Compound, Space group, Case, Method, Remark, Result
tetragonal WNb, P4/nmm, -, r2SCAN+SOC, -, volume 16.8 Å³/atom
monoclinic Sc5GeS5, C2/m, -, r2SCAN+SOC, -, formation energy -2.01 eV/atom
orthorhombic CrIn2TeO8, Cmmm, -, r2SCAN+rVV10, -, magnetic moment 0.17 μB/atom
tetragonal Mn2GdSi2, I4/mmm, -, PBEsol, -, formation energy -0.65 eV/atom
rhombohedral CaS2O6, R3, -, HSE06+D3, -, volume 17.2 Å³/atom
IrNiO4, I41md, -, PBEsol, without LO-TO splitting, highest zone-center phonon 792 cm-1
InGa4Sb5, Imm2, "(010) surface, 10.9 Å film", PBEsol, -, surface energy 0.56 J/m2
MnAu2Zn, -, "(110) film, about 9 Å thick, with Ag for the outermost Au", HSE06, -, magnetic moment 1.15 μB/atom
monoclinic MoZrTi2Te8, P2/m, "freestanding sheet, 1 layer", r2SCAN+rVV10, not the ground state, mean distance to the nearest neighbour 2.783 Å; height between the outermost atoms 3.533 Å; lattice constant a 6.587 Å; lattice constant b 7.575 Å
TaMo3S7Te, P3m1, "neutral Ta interstitial, 36-atom cell", optB88-vdW, -, density of states within about 0.4 eV of the Fermi level 0.240 states/eV per atom
monoclinic In8P3As2Sb3, Cm, "S_{P} (site 1 of 3), 1 in 9", LDA, doubtful: it includes the strain energy of another functional's geometry, substitution energy -0.46 eV
rhombohedral Pb4MgS2Se3, R3m, "(11-20) slab, 6.2 Å film", r2SCAN+rVV10, "doubtful: the cells may differ in a second way, such as a distortion that only some of them made, so their differences needn't come from the stated change", ionization potential 4.73 eV
ramsdellite titanium dioxide, Pnma, "Au_{Ti}, 1 in 8", r2SCAN, -, net spin moment of the cell 1 μB; largest spin moment on one atom 0.372 μB
MgPd3Au3, P63/m, "(10-11) surface, 7.6 Å film", PBEsol, -, work function 4.59 eV
rhombohedral Zn2Cu2PdTi2, R-3m, -, PBEsol, -, calculated band gap 0.00 eV
Mo2Zn9Al3, P-3m1, "neutral Al-on-Mo antisite, 42-atom cell", PBEsol, -, density of states within about 0.4 eV of the Fermi level 0.261 states/eV per atom